DFT results

1. Cs2LiInCl6 (Fm-3m): WC (remark: doubtful) hole eff. mass (directional harmonic avg.) 1.427 m0
2. monoclinic C₄H₉N₇ (P2₁/m, #11): HSE06+D3(BJ) (remark: doubtful) hole eff. mass (directional harmonic avg.) 6.168 m0
3. trigonal Ba₃SrGe₂O₆ (P3̄m1, #164), +2% biaxial strain in the (10-10) plane, other dimensions held: DFT (PBEsol) hole eff. mass (directional harmonic avg.) 0.972 m0, strain energy 6.434 meV atom⁻¹, avg. in-plane stress (+ = tension) 2.653 GPa
4. monoclinic C₃₄H₂₂S₄ (C2/m, #12): SCC-DFTB+LJ (tight binding) (remark: doubtful: the cell may not be fully relaxed) hole eff. mass (directional harmonic avg.) 4.333 m0
5. rhombohedral CS₁₄ (R3̄m, #166), at 0.5 GPa: r²SCAN+D3(BJ) hole eff. mass (directional harmonic avg.) 2.459 m0
6. tetragonal copper(II) metaarsenite (P4₂/mbc, #135), -1.5% biaxial strain in the (110) plane: rev-vdW-DF2 (remark: doubtful) hole eff. mass (directional harmonic avg.) 3.074 m0
7. NaLiZnS2 (P3m1): r2SCAN meta-GGA hole eff. mass (directional harmonic avg.) 0.796 m0
8. pyrite-type tin(IV) oxide (Pa3̄, #205): revTPSS hole eff. mass (directional harmonic avg.) 2.125 m0